Q: What does rev-vdW-DF2 give for HfCp2Me2 adsorbed on bare θ-TaN(0001), ending in Ta (molecular adsorption, coverage 1.12 nm⁻²) (remark: the same calculation in r2SCAN+rVV10 missed its lab check; partly dissociated, with a bond stretched by over 18%; the surface is metastable, as it has a lower form; at best metastable, as a reacted form is lower in r2SCAN+rVV10)?
A: The adsorption energy (negative if bound) is -2.52 eV.

Q: What does RPBE//rev-vdW-DF2 give for the H-transfer step from adsorbed CH2CO to the Rh(111) surface, CH2CO* → CHCO* + H*?
A: The activation barrier from the adsorbed reactant is 0.40 eV and the energy of the transition state relative to the gas-phase reactant is -0.41 eV.

Q: What does r2SCAN with HSE06 band edges give for W_i in alpha-quartz germanium dioxide (at the chemical-potential limit giving the lowest formation energy, Δμ(W) = -1.38 eV (elemental reference)) (remark: a lower state may be missing; an unsure finite-size correction; not checked against measurements)?
A: The formation energy with Fermi level at valence band top (charge +4) is -7.23 eV and the formation energy with Fermi level at valence band top (charge +3) is -5.05 eV.

Q: What does DFT (PBEsol) give for wurtzite GaN co-doped with Zn (12.5% of cation sites) and Hf (12.5% of cation sites) (zero stress, single Ga36Zn6Hf6N48 SQS, monodomain state) (remark: not checked against measurements)?
A: The piezoelectric constant e33 is 1.44 C/m², the piezoelectric constant e31 is -0.56 C/m², the piezoelectric constant e15 is -0.26 C/m² and the piezoelectric constant e31,f of a clamped film is -1.13 C/m².

Q: What does rev-vdW-DF2//r2SCAN+rVV10 give for (cyclopentadienyl)tris(dimethylamido)hafnium adsorbed on a full inhibitor layer of pyridine (bound by pyridine → C5H4N* + ½ H2; 4.7 per nm²) on clean tungsten (110) surface (1.48 nm² supercell) (remark: not checked against measurements)?
A: The molecular adsorption energy (negative if bound) is -0.60 eV.

Task: estimate the transition-state theory on HSE06-D3(BJ)//r2SCAN+rVV10 result for the reaction Si-H* + RuCpEt(CO)2 → Si-RuEt(CO)2* + CpH (RuCpEt(CO)2 = dicarbonyl(cyclopentadienyl)(ethyl)ruthenium) on Si(100)-2×1:H, with a single H on every dimer atom (A = 1.18 nm², P = 10 Pa) (remark: r2SCAN+rVV10 missed its lab check on sticking probabilities).
Answer: log10 of the net rate per site in s⁻¹, ignoring competing reactions (150 °C) -15.2, log10 of the net rate per site in s⁻¹, ignoring competing reactions (250 °C) -12.4, log10 of the net rate per site in s⁻¹, ignoring competing reactions (350 °C) -10.4 and log10 of the net rate per site in s⁻¹, ignoring competing reactions (450 °C) -9.0

Task: estimate the DD-PBE0 on HSE06 geometries result for the O_i-O_i associate in quartz (silica) in P3221 (charge +1, spin 1/2, about C2 symmetry, nucleus: Si with 4 O at 1.59 to 1.64 Å, 2.83 Å from the atom with the most spin, mean of 2 alike) (remark: the isotropic part lacks core polarization).
Answer: isotropic ²⁹Si hyperfine coupling a -0.97 MHz and axial ²⁹Si hyperfine coupling b (A∥ = a + 2b) -0.60 MHz

Q: What does HSE06 on r2SCAN geometries give for an H atom (neighbours Zn at 1.74 Å (which has 3 O); nearest O at 2.33 and 2.54 Å) with the most spin in its sphere at interstitial H (charge 0; as H on metal; nearest metals Zn at 1.7 Å, In at 2.6 Å, In at 2.8 Å, In at 3.0 Å and Ga at 3.2 Å) in amorphous InGaZnO4 of low density (4.75 g/cm³) (remark: a learned potential made the glass; the structure isn't a minimum in HSE06; this form is never the stable one in HSE06)?
A: The isotropic ¹H hyperfine coupling is 1085 MHz, the principal ¹H hyperfine value (smallest in size) is 1082 MHz, the principal ¹H hyperfine value (middle in size) is 1086 MHz and the principal ¹H hyperfine value (largest in size) is 1088 MHz.

Q: What does harmonic transition-state theory on rev-vdW-DF2 give for Ti(NH2)Cl4* dissociation to Ti(NH)Cl4* + H* on the TiN(100) surface exposing both N and Ti (remark: this method missed its lab check on barriers)?
A: The log10 of the forward rate constant in s⁻¹ (200 °C) is 0.4, the log10 of the forward rate constant in s⁻¹ (300 °C) is 2.5, the log10 of the forward rate constant in s⁻¹ (400 °C) is 4.1 and the log10 of the backward rate constant in s⁻¹ (300 °C, per site at unit coverages) is 8.5.

Task: estimate the rev-vdW-DF2 result for H2 adsorbed on RhSi(011) (MnP type, b < a < c setting) with Si termination.
Answer: H-H bond length within the adsorbate 0.75 Å

Q: What does PBEsol on r2SCAN+rVV10 geometries give for a rocksalt MgO/BeO (111) superlattice (alternating 5 and 1 cation layers, zero stress, space group C2/m, pseudocubic axes with a ≤ b ≤ c) (remark: not checked against measurements)?
A: The mean Born effective charge of O along a is -1.95 e, the mean Born effective charge of O along b is -1.95 e and the mean Born effective charge of O along c is -1.91 e.

Task: estimate the RPBE + defect scattering theory result for Ge_Co in cobalt disilicide in Fm-3m (remark: not checked against measurements).
Answer: residual resistivity in the dilute limit 5.91 μΩ cm per at.%

Task: estimate the detailed balance with unit sticking on rev-vdW-DF2 result for Nb(CH3O)5 adsorbed on Si-terminated NbSi2(10-12) (remark: this method missed its lab check on binding energies).
Answer: log10 of the desorption rate constant in s⁻¹ (200 °C) -3.1, log10 of the desorption rate constant in s⁻¹ (300 °C) 1.4 and log10 of the desorption rate constant in s⁻¹ (400 °C) 4.5

Task: estimate the RPBE-D3//r2SCAN+rVV10 result for Ge(100)-(2×1) with one OH and one H on each dimer (OH all on the same side of the row) and adsorbed O3 (coverage 0.78 per nm², reacted: split into O (on Ge) and O2 (on Ge), 1 O-O bond opened) (remark: not checked against measurements; other products may be lower).
Answer: reactive adsorption energy from the gas (negative if exothermic) -4.75 eV

Task: estimate the r2SCAN+rVV10 result for tricarbonyl(trimethylenemethane)ruthenium adsorbed on a full inhibitor layer of butylphosphonic acid (bound by BuPO3H2 → PC4H10O3* + ½ H2; 5.4 per nm²), less one molecule per cell, on bare Cu(111) (1.48 nm² cell) (remark: the reference layer relaxed to a lower form).
Answer: shortest distance from the molecule's O to an inhibitor's H 2.48 Å, height of the precursor's Ru above the undisturbed layer's top heavy atom 2.1 Å and net Bader charge of the adsorbed molecule -0.01 e

Task: estimate the HSE06 hybrid DFT result for the C_Si defect near the polar-face SiO2/4H-SiC interface (Si-terminated (0001) 4H-SiC/SiO2 interface 1, site 3.2 Å from it on the 4H-SiC side, bonded to 4 C) (remark: one site in one model; this method missed its lab check).
Answer: isotropic C-13 hyperfine coupling of the atom with the most spin (charge state -1) 209.3 MHz

Q: What does r2SCAN meta-GGA give for a purple plague(100) slab in Fm-3m (fluorite-type structure, 18.0 Å slab, relaxed in the 1×1 cell, cut between atomic planes 1.50 Å apart, with Al outermost on one side and Au on the other, on the side cut with Au outermost, for the Al atom 1.31 Å below the outermost atom)?
A: The outward displacement from the bulk site is -0.01 Å, the lateral displacement from the bulk site is 0.00 Å, the Bader charge is 1.81 e and the shortest Al-Au distance is 2.494 Å.

Task: estimate the transition-state theory on rev-vdW-DF2//r2SCAN+rVV10 result for the reaction [C5H4N]* + Hf(NMe2)4 → NMe2* + [C5H4N]Hf(NMe2)3* (Hf(NMe2)4 = tetrakis(dimethylamido)hafnium) at a full inhibitor layer of pyridine (bound by pyridine → C5H4N* + ½ H2; 4.6 per nm²) on clean molybdenum (110) surface (A = 1.54 nm², P = 10 Pa) (remark: not checked against measurements; a structure isn't fully relaxed; from a constrained structure, not a true saddle; with estimated vibrations).
Answer: log10 of the rate constant of the reaction from the adsorbed state in s⁻¹ (250 °C) -25.7

Q: What does ωB97M-V//ωB97X-D3(BJ) give for the gas-phase dissociation BMe2(OSiH3)⁺ → BMe(OSiH3)⁺ + CH3 (remark: not checked against measurements)?
A: The dissociation energy at 0 K is 0.37 eV.

Task: estimate the HSE06 hybrid DFT result for an Al atom (bonded to 4 O at 1.70 to 1.93 Å; 2.6 Å from the defect's centre; 3.0 Å into the amorphous Al2O3 from the interface) at an O vacancy (charge +2; 0.6 Å into the amorphous Al2O3 from the interface) in a stack of a-Al2O3/a-SiO2 stack (remark: one small model of the interface).
Answer: intrinsic-atomic-orbital (IAO) charge of Al (ground state) 1.40 e

Q: What does PBEsol + Boltzmann transport with a constant mean free path give for Cu2GeS3 in Imm2 (r2SCAN structure, axes a < c < b) (remark: the same calculation in r2SCAN missed its lab check; its Fermi surface is small, so slight doping could change this greatly; it has a gap, or nearly one, in some functional, so may be no metal; so anisotropic that a polycrystal's value can lie far from the mean)?
A: The apparent carrier density from the size of the mean Hall coefficient at 295 K is 0.0674 ×10²² cm⁻³ and the Hall mobility at 295 K per nm of mean free path is 4.83 cm²/(V s).

Q: What does PBE0-D3(BJ)//ωB97X-D3(BJ) give for the gas-phase reaction MoOF4 + cyclo[OSiH2OSiH2OSiH2OSiH2] → MoO(OSiH2OSiH2OSiH2OSiH2F)F3 (second reactant: a molecular model of a siloxane ring of four Si; surface modeled: silica) (remark: not checked against measurements; the new group bends back onto the metal, which a surface may not allow)?
A: The reaction enthalpy at 298 K is -66.1 kJ/mol.

Q: What does BEEF-vdW + harmonic transition-state theory on rescaled rev-vdW-DF2 geometries and vibrations give for diffusion of subsurface O toward the Ru(10-10) surface (initial state: most stable subsurface site down to 2.15 Å, final state: most stable surface site, 1.4 O atoms nm⁻²)?
A: The log10 of the rate constant in s⁻¹ (200 °C) is 12.6, the log10 of the rate constant in s⁻¹ (300 °C) is 12.7 and the log10 of the rate constant in s⁻¹ (400 °C) is 12.7.

Q: What does rev-vdW-DF2 give for AlCl adsorbed on Al-terminated RuAl(100) (remark: this method missed its lab check)?
A: The adsorption energy (negative if bound) is -1.45 eV and the formation energy (against Al(s), HCl(g) and H2(g)) is -1.07 eV.